{"compound": "monoclinic HfO2", "space_group": "P21/c", "system": "In on Hf's site next to Lu on Hf's site, charge -1, spin 1/2, about C1 symmetry, nucleus: O with 1 Hf at 2.10 Å, 1 Lu at 2.23 Å and 1 In at 2.28 Å, with the most spin", "method": "HSE06", "remark": "this charge is never the stable one", "¹⁷O HFC principal value Aii (lowest in magnitude) [MHz]": 80.0, "¹⁷O HFC principal value Aii (second largest in magnitude) [MHz]": 81.6, "largest-magnitude principal value of the ¹⁷O hyperfine tensor [MHz]": -290, "core contribution to the ¹⁷O Fermi contact term [MHz]": 105}
{"compound": "sapphire (Al₂O₃)", "system": "zinc-germanium pair (Zn_Al–Ge_Al), charge -1, spin 1/2, about C3 symmetry, nucleus: O with 4 Al at 1.83 to 2.00 Å, 4.24 Å from the atom with the most spin, mean of 3 alike", "method": "HSE06", "remark": "this charge is never the stable one", "¹⁷O HFC principal value Aii (lowest in magnitude) [MHz]": -5.41, "¹⁷O HFC principal value Aii (second largest in magnitude) [MHz]": -5.47, "largest-magnitude principal value of the ¹⁷O hyperfine tensor [MHz]": -7.79, "core contribution to the ¹⁷O Fermi contact term [MHz]": 0.44}